First-principles data

Q: What does LDA give for Ti₂SiC (No. 123) (uniaxial [100] strain of +1%, laterally clamped)?
A: The density of electronic states g(E) within roughly 0.2 eV on either side of the Fermi level is 0.210 states/eV per atom, the average Fermi velocity is 3.260 10⁵ m/s, the elastic strain energy is 1.217 meV/atom and the uniaxial normal stress (compression negative) is 3.026 GPa.

Task: estimate the PBEsol+SOC result for RuCoAl (No. 63).
Answer: density of electronic states g(E) within roughly 0.2 eV on either side of the Fermi level 1.036 states/eV per atom, largest atomic spin magnetic moment 1.602 Bohr magnetons and largest magnitude of the atomic orbital moment μ_L 0.086 Bohr magnetons

Task: estimate the LDA result for Pt₅Al (No. 65).
Answer: density of electronic states g(E) within roughly 0.2 eV on either side of the Fermi level 0.825 states/eV per atom

Task: estimate the rev-vdW-DF2 result for MgPt₂In (No. 123).
Answer: density of electronic states g(E) within roughly 0.2 eV on either side of the Fermi level 0.255 states/eV per atom and average Fermi velocity 9.921 10⁵ m/s

Task: estimate the rVV10 result for Nb₂TaMo (No. 12).
Answer: density of electronic states g(E) within roughly 0.2 eV on either side of the Fermi level 1.224 states/eV per atom and average Fermi velocity 4.990 10⁵ m/s

Task: estimate the WC result for VRuCoSi₃ (No. 160).
Answer: density of electronic states g(E) within roughly 0.2 eV on either side of the Fermi level 0.671 states/eV per atom

Task: estimate the LDA result for ScZrRuFe (F-43m).
Answer: density of electronic states g(E) within roughly 0.2 eV on either side of the Fermi level 0.836 states/eV per atom and average Fermi velocity 3.727 10⁵ m/s

Q: What does MGGAC give for ordered In₀.₄Al₀.₆As (No. 166)?
A: The density of electronic states g(E) within roughly 0.2 eV on either side of the Fermi level is 0.395 states/eV per atom.

Task: estimate the BEEF-vdW result for Hf₂TiN₂ (No. 166) (+3.38% shear, axes [0001] and [1-100]) (remark: doubtful: the average over energy may be far from the value at the Fermi level itself, and can even change the other way).
Answer: density of electronic states g(E) within roughly 0.2 eV on either side of the Fermi level 0.489 states/eV per atom

Q: What does PBEsol give for TaPt₂Ni (No. 119)?
A: The density of electronic states g(E) within roughly 0.2 eV on either side of the Fermi level is 0.384 states/eV per atom, the average Fermi velocity is 4.768 10⁵ m/s, the G_VRH is 110.1 GPa, the Hill Young's modulus E_H is 291.6 GPa, the elastic stiffness coefficient c11 is 373.4 GPa and the elastic stiffness coefficient c12 is 249.9 GPa.

Q: What does PBEsol give for Ta₂C (tantalum hemicarbide) (No. 162)?
A: The density of electronic states g(E) within roughly 0.2 eV on either side of the Fermi level is 0.355 states/eV per atom.

Task: estimate the PBEsol+SOC result for TaFeRh₂ (No. 123) (using the TaRuRh₂ cell parameters).
Answer: density of electronic states g(E) within roughly 0.2 eV on either side of the Fermi level 0.949 states/eV per atom, largest atomic spin magnetic moment 1.990 Bohr magnetons and largest magnitude of the atomic orbital moment μ_L 0.083 Bohr magnetons

Task: estimate the rev-vdW-DF2 result for InAs (indium arsenide) (No. 129) (remark: doubtful).
Answer: density of electronic states g(E) within roughly 0.2 eV on either side of the Fermi level 0.227 states/eV per atom

Task: estimate the HSE06 result for AuCu (No. 221).
Answer: density of electronic states g(E) within roughly 0.2 eV on either side of the Fermi level 0.236 states/eV per atom and average Fermi velocity 15.20 10⁵ m/s

Task: estimate the r2SCAN result for Sn₃InO (No. 221) (+2% (001) biaxial strain, out-of-plane dimension fixed).
Answer: density of electronic states g(E) within roughly 0.2 eV on either side of the Fermi level 0.381 states/eV per atom, elastic strain energy 7.513 meV/atom and mean in-plane stress (negative in compression) 2.538 GPa

Q: What does r2SCAN-L give for SrMgNiGa (No. 160)?
A: The density of electronic states g(E) within roughly 0.2 eV on either side of the Fermi level is 0.572 states/eV per atom and the average Fermi velocity is 4.964 10⁵ m/s.

Task: estimate the PBEsol result for La₃Te₂S (No. 164) (at 2 GPa).
Answer: density of electronic states g(E) within roughly 0.2 eV on either side of the Fermi level 0.652 states/eV per atom, basal-plane Drude plasma energy ħω_p 3.772 eV, direction-averaged ρλ 17.08 10⁻¹⁶ Ω m², basal-plane ρλ 18.27 10⁻¹⁶ Ω m² and ρλ product along [001] 15.11 10⁻¹⁶ Ω m²

Task: estimate the r2SCAN+rVV10 result for AgNiZn₂ (No. 123) (using the RhNiZn₂ cell parameters).
Answer: density of electronic states g(E) within roughly 0.2 eV on either side of the Fermi level 0.389 states/eV per atom, average Fermi velocity 7.725 10⁵ m/s and largest atomic spin magnetic moment 0.000 Bohr magnetons

Task: estimate the sX-LDA result for SnSi₃CGe₃ (No. 156).
Answer: density of electronic states g(E) within roughly 0.2 eV on either side of the Fermi level 0.034 states/eV per atom

Q: What does WC give for RhCu2 (C2/m)?
A: The density of electronic states g(E) within roughly 0.2 eV on either side of the Fermi level is 1.260 states/eV per atom.

Task: estimate the HSE06 result for MoPt (No. 187).
Answer: density of electronic states g(E) within roughly 0.2 eV on either side of the Fermi level 0.611 states/eV per atom and average Fermi velocity 6.670 10⁵ m/s

Q: What does r2SCAN+SOC give for TaW₂NbP₄ (No. 187)?
A: The density of electronic states g(E) within roughly 0.2 eV on either side of the Fermi level is 0.425 states/eV per atom.

Task: estimate the HISS result for Ga₄AlN₂Sb₃ (No. 160).
Answer: density of electronic states g(E) within roughly 0.2 eV on either side of the Fermi level 0.128 states/eV per atom

Task: estimate the HSE06 result for ZrWNb2 (Fm-3m) (on the lattice of ZrWMo2).
Answer: density of electronic states g(E) within roughly 0.2 eV on either side of the Fermi level 1.025 states/eV per atom and average Fermi velocity 6.027 10⁵ m/s